DFT results

When an In atom (bonded to 5 O; 3.28 Å from the defect) at an O vacancy holding one H (charge -1; as H on metal; the missing O was bonded to 3 In; nearest metals In at 1.7 Å, In at 1.7 Å, In at 2.2 Å, Zn at 3.1 Å and Zn at 3.3 Å) in reduced-density amorphous InGaZnO4 (ρ = 4.75 g cm⁻³) is calculated with LAK on r2SCAN geometries (remark: such values missed their lab check, which had only other elements; a learned potential made the glass; it may ionize in a larger cell; metals trap two of the electrons, and in HSE06 such forms are almost never as stable as charge +1), the quadrupole coupling C_Q of ¹¹⁵In is -179 MHz.
When an In atom (bonded to 5 O; 3.10 Å from the defect) at interstitial H (charge -1; as H on metal; nearest metals In at 1.7 Å, Zn at 2.2 Å, Ga at 3.0 Å, In at 3.1 Å and In at 3.5 Å) in a-In–Ga–Zn–O with cation ratio In:Ga:Zn = 10:1:1 is calculated with r²SCAN (remark: such values missed their lab check, which had only other elements; a learned potential made the glass; usually not the lowest form at this charge; includes a lasting rearrangement of the glass), the quadrupole coupling C_Q of ¹¹⁵In is 209 MHz and the field-gradient asymmetry η is 0.40.
We ran LAK on r2SCAN geometries on an In atom (bonded to 6 O; 3.68 Å from the defect) at an O vacancy holding one H (charge +1; as H on metal; the missing O was bonded to 1 In and 2 Zn; nearest metals Zn at 1.9 Å, Zn at 2.0 Å, In at 2.3 Å, Zn at 2.8 Å and Zn at 3.1 Å) in amorphous In-Ga-Zn oxide (In:Ga:Zn = 5:1:6) (remark: such values missed their lab check, which had only other elements; a learned potential made the glass; includes a lasting rearrangement of the glass) and found that its quadrupole coupling C_Q of ¹¹⁵In is -82 MHz.
We ran r²SCAN on an In atom (bonded to 6 O; 2.61 Å from the defect) at interstitial H (charge -1; as a hydroxyl; nearest metals In at 2.5 Å, In at 2.6 Å, In at 2.6 Å, In at 2.8 Å and In at 2.9 Å) in a-In-Zn-O (cation ratio In:Zn = 5:1) (remark: such values missed their lab check, which had only other elements; a learned potential made the glass; it may ionize in a larger cell; metals trap two of the electrons, and in HSE06 such forms are almost never as stable as charge +1) and found that its quadrupole coupling C_Q of ¹¹⁵In is -119 MHz and its field-gradient asymmetry η is 0.59.
We ran HSE06 on r2SCAN geometries on an In atom (neighbours O at 2.12, 2.14, 2.18 and 2.20 Å; H at 1.84 Å; nearest metal Zn at 3.24 Å; 1.84 Å from the defect) at an O vacancy holding two H (charge 0; as two H on metals; the missing O was bonded to 3 In and 1 Zn; nearest metals Zn at 2.3 Å, In at 2.3 Å, In at 2.4 Å, In at 2.5 Å and In at 3.0 Å) in a-In–Ga–Zn–O with cation ratio In:Ga:Zn = 1:3:6 (remark: such values missed their lab check, which had only other elements; a learned potential made the glass) and found that its quadrupole coupling C_Q of ¹¹⁵In is -213 MHz and its field-gradient asymmetry η is 0.67.
We ran HSE06 on r2SCAN geometries on an In atom (bonded to 6 O at 2.04 to 2.32 Å) in a-In–Ga–Zn–O with cation ratio In:Ga:Zn = 3:1:1 (defect-free, quenched sample 6) (remark: such values missed their lab check, which had only other elements; a learned potential made the glass) and found that its quadrupole coupling C_Q of ¹¹⁵In is 292 MHz.
We ran HSE06 on r2SCAN geometries on an In atom (with a share of the trapped electrons; neighbours O at 2.08, 2.16, 2.18 and 2.40 Å; nearest metal Ga at 2.95 Å; 1.98 Å from the defect) at an O vacancy (charge 0; the missing O was bonded to 2 In and 1 Ga; nearest metals Ga at 1.6 Å, In at 2.0 Å, In at 2.3 Å, In at 3.6 Å and In at 3.7 Å) in a-In-Ga-O (cation ratio In:Ga = 1:1) (remark: such values missed their lab check, which had only other elements; a learned potential made the glass) and found that its quadrupole coupling C_Q of ¹¹⁵In is -224 MHz and its field-gradient asymmetry η is 0.84.
When an In atom (bonded to 4 O at 2.04 to 2.16 Å) in a-In-Ga-O (cation ratio In:Ga = 1:2) (defect-free, quenched sample 4) is calculated with HSE06 on r2SCAN geometries (remark: such values missed their lab check, which had only other elements; a learned potential made the glass), the quadrupole coupling C_Q of ¹¹⁵In is -222 MHz.